First-principles data

ZnSnTe2 in P-6m2, #187 / HSE06@PBE / calculated smallest direct gap 0.678 eV
AlN in P63/mmc / AM05 (remark: doubtful: it includes the strain energy of another functional's geometry) / energy relative to the zinc blende structure 236.5 meV/atom
ScNbCl8 in P2, #3 / LDA (remark: doubtful) / electron effective mass 2.66 m_e
Ba2SnTiO6 in Fm-3m, #225, P = 3 GPa / HSE06 / calculated smallest direct gap 4.813 eV
Pb2CdWO6 in Imm2, #44 / r2SCAN (remark: doubtful) / calculated smallest direct gap 3.368 eV
C15 ScAl2 in Fd-3m, at 3 GPa / r2SCAN / density of states within about 0.2 eV of the Fermi level 0.546 states/eV per atom
GeSiN2O in P2_1, #4, -1.2% biaxial strain parallel to (001) / PBEsol / volume 12.7 Å³/atom
ZrMoN2 in R-3m, #166 / PBEsol / density 8.292 g/cm³ / mean distance to the nearest neighbour 2.203 Å / lattice constant a 3.165 Å / lattice constant c 14.91 Å / mean distance from the Zr site to its 6 nearest neighbours 2.222 Å
TaNb2V3N6 in Pm, #6, -3% [010] uniaxial strain / PBEsol / volume 9.4 Å³/atom
Rb2WHgF6 in Fm-3m, #225 / SevenNet-l3i5 (machine-learned potential) / volume 23.8 Å³/atom
RbKMnF4 in P4/mmm, #123 / PBE+U / magnetic moment 0.00 μB/atom
Hf3VS8 in P2/m, -1% uniaxial strain along [010] / PBE+D3(BJ) / density of states within about 0.4 eV of the Fermi level 0.286 states/eV per atom / spin polarisation near the Fermi level 74.89 % / largest spin moment on one atom 1.046 μB / energy relative to the unstrained cell 0.898 meV/atom / uniaxial stress, positive in tension -1.394 GPa
TiSi2O6 in C2, #5, -0.8% biaxial strain parallel to (001) / rigid-ion Morse (force field) / energy relative to the unstrained cell 0.392 meV/atom / mean in-plane stress, positive in tension -0.549 GPa
PbGe7 in P3m1 / GFN1-xTB (tight binding) / lowest optical phonon at the zone centre (negative if imaginary) 27.78 cm⁻¹
Cs4SnS4 in P-43m, #215, under biaxial strain of +3.6% in the (001) plane, other dimensions fixed / HSE06@PBE / calculated band gap 3.28 eV
Li2TaNbO6 in Pmm2, #25 / LDA (remark: doubtful) / electron effective mass 0.46 m_e